Computed values

compound	symmetry	system	functional	remark	result
Ti6GaAlC2	P4/mmm	on the lattice of Sc6GaAlC2	DFT-r2SCAN	-	DOS near E_F (about ±0.2 eV) 0.793 states/eV per atom
Fe2CuPt3Ni2	Pmmm	-	DFT-PBEsol	not the ground state	DOS near E_F (about ±0.2 eV) 0.866 states/eV per atom; spin polarisation of the electronic states near the Fermi level -55.18 %; largest local magnetic moment (spin contribution) 2.995 μB
Ni3AuCu2Sn2	Pm	-2.4% biaxial strain in the (001) plane	revPBE	-	DOS near E_F (about ±0.2 eV) 0.520 states/eV per atom; strain energy per atom 2.404 meV atom⁻¹; average of the two in-plane principal stresses (tension taken as positive) -0.600 GPa
Cd3BiPAs2	P-6m2	-	PBE+D3	-	DOS near E_F (about ±0.2 eV) 0.197 states/eV per atom
Li2Fe2PAs	P4mm	+1% biaxial strain parallel to (110)	DFT-PBEsol	-	DOS near E_F (about ±0.2 eV) 0.569 states/eV per atom; strain energy per atom 1.388 meV atom⁻¹; average of the two in-plane principal stresses (tension taken as positive) 1.706 GPa
TaWS3Se	P3m1	-	SCAN	-	DOS near E_F (about ±0.2 eV) 0.413 states/eV per atom
tungsten molybdenum nitride WMoN2	P3m1	+2.25% strain along the [0001] axis, no transverse cell relaxation	DFT-r2SCAN	-	DOS near E_F (about ±0.2 eV) 0.665 states/eV per atom; strain energy per atom 11.88 meV atom⁻¹; σ (uniaxial, tension positive) 14.07 GPa
tungsten molybdenum nitride W4MoN5	P-6m2	+1% strain along the [0001] axis, no transverse cell relaxation	optB88-vdW	-	DOS near E_F (about ±0.2 eV) 0.548 states/eV per atom